Simulation summary

Formula & Space group & Case & Method & Remark & Result & experiment \\
\hline
CdZnTe2 & P3m1 & Se substituting for Te (next to 3 Cd and 1 Zn), 1 in 18 & GGA-PBEsol & - & a-axis length 4.408 Å; c 7.291 Å; average bond length at the dopant site (4 nearest neighbors) 2.597 Å; relative change in volume per atom -1.062 % & - \\
TlGeI$_{3}$ & Cmcm & V$_{I}^{0}$ defect (site 2 of 2), 30-atom cell & r²SCAN & - & mean outward relaxation of the nearest neighbours around the defect 0.174 Å; largest displacement magnitude among host-lattice atoms 0.290 Å & - \\
InGaAs2 & C2 & - & MACE-MPA-0 (machine-learned potential) & - & formation energy per atom -0.28 eV per atom & - \\
B$_{2}$CTe & R3m & - & DFT-LDA & - & average DOS within approximately ±0.2 eV of the Fermi level 0.202 states/eV per atom; avg. Fermi velocity v$_{F}$ 8.323 10⁵ m/s & - \\
ordered K$_{2}$AgAs$_{0.5}$P$_{0.5}$ & Amm2 & - & GGA-PBE & - & computed energy band gap 1.18 eV & - \\
PdAs2 & C2/c & Pt substituting for Pd, 1 in 18 & DFT-LDA & - & energy of substitution -0.16 eV & - \\
hafnium tin oxide (HfSnO$_{4}$) & Cmmm & V$_{Hf}^{0}$ defect, 24-atom cell, from the pure elements & GGA-PBE & - & E$_{form}$ 16.91 eV & - \\
gamma-GaSe & R3m & 2D sheet, 2 layers & HSE06@PBE & - & electron affinity 3.49 eV & GaSe (phase not stated): electron affinity = 3.35 eV \\
CSi$_{2}$ & P$\bar{3}$m1 & Sn$_{C}$ defect, 1 in 8 & GGA-PBEsol & - & average bond length at the dopant site (4 nearest neighbors) 2.936 Å; relative change in volume per atom 18.11 % & - \\
MnPS$_{3}$ & C2/m & Mg$_{Mn}$ defect, 1 in 6 & DFT-LDA & - & total magnetic moment per cell 5 μ_B; maximum atom-resolved spin moment 4.550 μ_B & - \\
Mg$_{2}$Ge$_{3}$O$_{8}$ & C2/m & - & rigid-ion Morse (force field) & - & volume 10.6 Å^3/atom & - \\
lead cadmium iodide (Pb$_{2}$CdI$_{6}$) & P3m1 & - & mBJ & - & computed widest gap in the density of states around E$_{F}$ 2.756 eV; computed highest occupied to lowest unoccupied eigenvalue gap 2.756 eV & - \\
SnSb & P4/mmm & (100) surface, 9.3 Å film & GGA-PBE & - & avg. NN distance r$_{NN}$ 2.997 Å; vertical distance between the film's topmost and bottommost nuclei 6.055 Å; shortest interatomic contact 2.966 Å & - \\
lead tin sulfide (PbSnS$_{2}$) & Pmc2$_{1}$ & (110) surface plane, 14.8 Å film & GGA-PBE & - & avg. NN distance r$_{NN}$ 2.661 Å; vertical distance between the film's topmost and bottommost nuclei 13.93 Å; shortest interatomic contact 2.557 Å & - \\
In$_{3}$Al$_{3}$SbP$_{2}$As$_{3}$ & P31m & - & GGA-PBEsol & - & compression modulus 64 GPa & - \\
tin sulfide (SnS$_{2}$) & I$\bar{4}$2d & (110) surface plane, 13.0 Å film & HSE06@PBE & - & VBM depth below vacuum 7.35 eV & SnS2 (P-3m1): ionisation energy = 6.44 eV (single crystal, 300 K, slight surface contamination, possible band bending, XPS) \\
GeSi$_{11}$ & P3m1 & Sb$_{Ge}$ defect, 1 in 4 & GGA-PBE & doubtful: it includes the strain energy of another functional's geometry & energy of substitution 1.25 eV & - \\
zinc sulfide (ZnS) & P4$_{2}$/mnm & (001) surface plane, 7.6 Å film & PBE+D3(BJ) & - & computed energy band gap 2.64 eV & bulk ZnS (cubic, F-43m): band gap = 3.67 eV (298 K) \\
sodium barium strontium phosphide (Na$_{3}$BaSr$_{2}$P$_{3}$) & Amm2 & - & PBE+D3 & - & computed energy band gap 1.27 eV & - \\
mercury zinc telluride (Hg$_{2}$ZnTe$_{3}$) & P1 & V$_{Hg}^{0}$ defect (site 4 of 4), 24-atom cell, from the pure elements & r²SCAN+SOC & doubtful: it includes the strain energy of another functional's geometry & E$_{form}$ 1.41 eV & - \\
rutile VO2 & P42/mnm & (100) surface, 4.6 Å film & DFT-LDA & - & vacuum work function 5.64 eV & VO2 (P21/c): work function = 4.81 eV \\
3R-NbS$_{2}$ & R3m & 2D sheet, 1 layer & DFT-LDA & - & vacuum work function 6.34 eV & - \\
zirconium rhodium bismuth antimonide (Zr$_{2}$Rh$_{2}$BiSb) & R3m & (11$\bar{2}$0) surface plane, 9.0 Å film & revPBE & - & electron affinity 3.62 eV & - \\
In3GaTe2Se2 & P3m1 & neutral Te vacancy (site 1 of 2), 32-atom cell & PBE+D3(BJ) & - & mean outward relaxation of the nearest neighbours around the defect -0.359 Å; largest displacement magnitude among host-lattice atoms 0.385 Å & - \\
Pb$_{2}$SnSeTe$_{2}$ & Cm & - & PET-OMat-S (machine-learned potential) & - & formation energy per atom -0.41 eV per atom & - \\
V2W2S7Se & Pm & - & optB88-vdW & doubtful & average DOS within approximately ±0.4 eV of the Fermi level 0.477 states/eV per atom & - \\
ordered ZnTe$_{0.5}$S$_{0.5}$ & P$\bar{4}$m2 & - & GGA-PBE & - & density 4.897 g/cc; avg. NN distance r$_{NN}$ 2.473 Å; Te–neighbour distance averaged over the 4 closest atoms 2.625 Å; S–neighbour distance averaged over the 4 closest atoms 2.422 Å & - \\
ordered Ni$_{2}$Ge$_{0.5}$Si$_{0.5}$ & Pmn2$_{1}$ & (010) surface plane, 5.0 Å film & r²SCAN & doubtful: it includes the strain energy of another functional's geometry & γ$_{surf}$ 1.96 J/m2 & - \\
WSTe & P6$_{3}$mc & 2D sheet, 4 layers & DFT-LDA & - & computed energy band gap 0.00 eV & - \\
WMoSi4 & C2/m & (100) surface, 7.9 Å film & SevenNet-0 (machine-learned potential) & - & γ$_{surf}$ 1.23 J/m2 & - \\
hexagonal HgO & P3$_{1}$21 & H$_{i}^{0}$ defect, 24-atom cell, O-rich & r²SCAN+rVV10 & doubtful: it includes the strain energy of another functional's geometry & E$_{form}$ -0.09 eV & - \\
MoSi2-type AlAu$_{2}$ & I4/mmm & (001) surface plane, 8.8 Å film & GGA-PBEsol & - & vacuum work function 4.82 eV & - \\